Computed values

## ordered LiTa0.5Nb0.5O3 (space group P1)
DFT (PBEsol) results
remark: doubtful
directional harmonic mean hole mass ⟨1/mh*⟩⁻¹: 1.629 m0

## AlRbPH (space group P63mc)
AM05 results
directional harmonic mean hole mass ⟨1/mh*⟩⁻¹: 0.828 m0

## LiAsN2 (space group I-42d)
DFT (PBEsol) results
directional harmonic mean hole mass ⟨1/mh*⟩⁻¹: 1.480 m0
shear modulus (VRH average): 64.94 GPa
E_VRH: 162.1 GPa
elastic tensor component C11: 184.8 GPa
elastic tensor component C12: 35.02 GPa

## Zn2Pb3STe4 (space group Cm)
DFT (r2SCAN) results
directional harmonic mean hole mass ⟨1/mh*⟩⁻¹: 0.677 m0

## Sc2ZnGeN4 (space group I-4)
DFT (PBEsol) results
remark: doubtful
directional harmonic mean hole mass ⟨1/mh*⟩⁻¹: 3.198 m0

## AlB5Sb5As (space group Pm)
MGGAC results
directional harmonic mean hole mass ⟨1/mh*⟩⁻¹: 0.239 m0

## PdK2S2 (space group Cmc21)
DFT (r2SCAN) results
remark: doubtful
directional harmonic mean hole mass ⟨1/mh*⟩⁻¹: 1.574 m0

## Rb2NaInI3Cl (space group Pm)
DFT (r2SCAN) results
directional harmonic mean hole mass ⟨1/mh*⟩⁻¹: 1.190 m0
Γ-point frequency of the computational cell's topmost phonon branch: 148.7 1/cm

## ZnInGaSe3Te (space group P1)
rMGGAC results
directional harmonic mean hole mass ⟨1/mh*⟩⁻¹: 0.447 m0

## HfHgO3 (space group R-3c)
DFT (PBEsol) results
directional harmonic mean hole mass ⟨1/mh*⟩⁻¹: 3.573 m0
shear modulus (VRH average): 70.42 GPa
E_VRH: 187.6 GPa
Γ-point frequency of the computational cell's topmost phonon branch: 749.9 1/cm
Voigt-Reuss-Hill Poisson ratio ν_VRH: 0.332
aggregate compressional wave velocity VP: 5.050 km/s

## Al4GeO8 (space group C2/m)
DFT (PBEsol) results
directional harmonic mean hole mass ⟨1/mh*⟩⁻¹: 4.149 m0
shear modulus (VRH average): 99.26 GPa
E_VRH: 251.5 GPa
Γ-point frequency of the computational cell's topmost phonon branch: 877.4 1/cm
Voigt-Reuss-Hill Poisson ratio ν_VRH: 0.267
aggregate compressional wave velocity VP: 8.884 km/s

## ZnNiBaBr6 (space group P312)
hybrid DFT (HSE06) results
remark: doubtful
directional harmonic mean hole mass ⟨1/mh*⟩⁻¹: 1.633 m0